Calculated properties

We ran MACE-MPA-0 (machine-learned potential) on trigonal AlSiO₃ (P3̄1m, #162) and found that its bulk modulus is 131 GPa.
When Be2Zr (P6/mmm) is calculated with mTASK, the theoretical band gap is 0.0 eV.
When monoclinic Cu₂GeTe₃ (Cm, #8) is calculated with HSE06, the density of states within about 0.4 eV of the Fermi level is 0.092 states/eV per atom.
When monoclinic Ca₂Ir₂InSn₃ (Cm, #8) is calculated with r²SCAN, the energy of formation is -0.6 eV/atom.
When monoclinic Y₃Sc₂InN₆ (C2/m, #12) is calculated with HSE06, the theoretical widest gap near the Fermi level is 1.665 eV and the theoretical gap between filled and empty levels is 1.665 eV.
We ran PET-OMat-S (machine-learned potential) on arsenic at the vanadium position (12-fold site) in tetragonal V₃B₂ (P4/mbm, #127) (1 in 18) and found that its substitution energy is 1.9 eV.
When a trigonal Sc₃Zn₂Ga(112̄0) slab (P3̄m1, #164) (9.3 Å film) is calculated with r²SCAN, the density of states within about 0.2 eV of the Fermi level is 0.945 states/eV per atom.
We ran PBEsol on the (110) surface of Fe4ZnGa (C2/m) (3.5 Å film) and found that its net moment is 1.7 μB/atom.
We ran r²SCAN on silicon at the cadmium position in orthorhombic Cd₂SnO₄ (Pbam, #55) (1 in 8) and found that its substitution energy is 0.3 eV.
We ran r²SCAN on the (101) surface of BaAlGeF (P4/nmm) (7.7 Å film) and found that its ionization energy is 2.2 eV.
We ran MACE-MPA-0 (machine-learned potential) on La2GaTe (R-3m) and found that its shear modulus (Hill average) is 18.35 GPa, its Young's modulus (Hill average) is 48.35 GPa, its elastic constant C11 is 63.14 GPa, its elastic constant C12 is 26.73 GPa, its elastic constant C13 is 37.59 GPa and its elastic constant C33 is 70.71 GPa.
When monoclinic Rh₃Pt₇ (C2/m, #12) is calculated with PET-MAD-S 1.6 (machine-learned potential), the bulk modulus is 225 GPa.